Computed values

1. gas-phase dissociation GaMe(NMe2)2⁺ → Ga(NMe2)2⁺ + CH3: ωB97M-V//ωB97X-D3(BJ) (remark: not checked against measurements) fragmentation energy at 0 K 2.23 eV
2. gas-phase dissociation RhCp(SMe2)⁺ → RhCp + Me2S⁺: ωB97M-V//ωB97X-D3(BJ) (remark: not checked against measurements) fragmentation energy at 0 K 4.00 eV
3. gas-phase dissociation Zr(OtBu)3⁻ → Zr(OtBu)2⁻ + OtBu: ωB97M-V//ωB97X-D3(BJ) (remark: not checked against measurements) fragmentation energy at 0 K 4.88 eV
4. the gas-phase dissociation RhH(PF3)4⁺ → Rh(PF3)4⁺ + H: ωB97M-V//ωB97X-D3(BJ) (remark: not checked against measurements) fragmentation energy at 0 K 1.78 eV
5. gas-phase dissociation MoOCl(NEtMe)⁺ → MoCl(NEtMe) + O⁺: ωB97M-V//ωB97X-D3(BJ) (remark: not checked against measurements) fragmentation energy at 0 K 12.82 eV
6. reaction C(OH)2⁺(g) → C(OH)⁺(g) + OH(g): ωB97M-V//ωB97X-D3(BJ) (remark: not checked against measurements) fragmentation energy at 0 K 3.57 eV
7. reaction AlH2(OSiH3)⁺(g) → AlH2⁺(g) + SiH3O(g): ωB97M-V//ωB97X-D3(BJ) (remark: not checked against measurements) fragmentation energy at 0 K 2.49 eV
8. gas-phase dissociation SiMe2Br⁺ → SiMeBr + CH3⁺: ωB97M-V//ωB97X-D3(BJ) (remark: not checked against measurements) fragmentation energy at 0 K 5.46 eV